DFT results

alpha-cristobalite SiO₂ (101) surface carrying 4.9 × 10¹⁴ single silanols/cm², band of the O-H stretch of OH bonded to Si (one mode per cell) at the reacting site before the step O-SiH2I* + H2O → O-SiH2(OH)* + HI (earlier: SiH2I2 binds at O-H and loses I as HI), 1.6 nm² cell
functional: rev-vdW-DF2
remark: not checked against measurements
infrared band strength per cell for out-of-plane polarisation: 33 km/mol

bare Si(100), with buckled dimers (p(2×2)), band of the rock of CH3 bonded to Si (the 3rd highest in wavenumber of 3 such; one mode per cell) at the reacting site after the step SiMe3(NMe2) → SiMe3* + NMe2*, 1.2 nm² cell
functional: DFT-PBEsol
remark: not checked against measurements; the product may have lower forms
infrared band strength per cell for out-of-plane polarisation: 0.0 km/mol

(0001) face of beta-Si₃N₄ carrying 6.0 OH sites and 6.0 NH sites per nm², band of the symmetric Hf-N stretch of N bonded to two C and Hf (mixed with the rock of CH3 bonded to N; symmetric N-C stretch of CH3 bonded to N; one mode per cell) at the reacting site after the step O-H* + Hf(NMe2)4 → O-Hf(NMe2)3* + HNMe2, 1.5 nm² cell
functional: DFT-PBEsol
remark: not checked against measurements; the product may have lower forms; less sure, as it couples to atoms that were held; rough, from few k-points
IR band intensity per simulation cell (sum over both field directions parallel to the surface): 16 km/mol

hydroxylated m-HfO₂(-111) (2.3 terminal OH and 2.3 μ-OH per nm²), band of the O-H stretch of weakly hydrogen-bonded OH bonded to Hf (2 modes per cell) at the reacting site after the step Mo(CO)6 → Mo(CO)5* + CO, 1.3 nm² cell
functional: rev-vdW-DF2
remark: not checked against measurements; the product may have lower forms
infrared band strength per cell for out-of-plane polarisation: 16 km/mol

amorphous InGaZnO₄ surface model (OH coverage = 6.9 nm⁻²), band of the bend of OH bonded to Ga (one mode per cell) at the reacting site after the step O-H* + O-AlCl2* → (O)2AlCl* + HCl (earlier: AlCl3 monomer binds at O-H and loses Cl as HCl), 1.2 nm² cell
functional: DFT-PBEsol
remark: not checked against measurements; one small patch, and a learned potential made the glass; other bonds also changed, which the equation doesn't show; the product may have lower forms
infrared band strength per cell for out-of-plane polarisation: 8.4 km/mol

bare (111)-oriented Rh, band of the Rh-O stretch of O bonded to C and Rh (one mode per cell) at the reacting site after the step CoCp(CO)2 → Co(C5H5)(CO)* + CO*, 1.0 nm² cell
functional: rev-vdW-DF2
remark: not checked against measurements; the product may have lower forms
infrared band strength per cell for out-of-plane polarisation: 0.2 km/mol

(10-10) surface of AlN with one NH₂ group bonded to each outermost aluminum and one hydrogen atom to each outermost nitrogen, band of the Hf-N stretch of N bonded to two C and Hf (mixed with the rock of CH3 bonded to N; rock of CH3 bonded to C; one mode per cell) at the reacting site after the step N-H* + Hf(NEtMe)4 → N-Hf(NEtMe)3* + HNEtMe, 0.9 nm² cell
functional: r2SCAN+rVV10
remark: not checked against measurements; noisy force constants; the product may have lower forms
infrared band strength per cell for out-of-plane polarisation: 5.2 km/mol

bare (110)-oriented Mo, band of the bend of CH bonded to two C and two Mo (mixed with the C-C stretch of CH bonded to two C and two Mo; the 5th highest in wavenumber of 7 such; 2 modes per cell) at the reacting site after the step RuCp2 → Ru(C5H5)* + C5H5*, 1.1 nm² cell
functional: rev-vdW-DF2
remark: not checked against measurements; the product may have lower forms
infrared band strength per cell for out-of-plane polarisation: 0.6 km/mol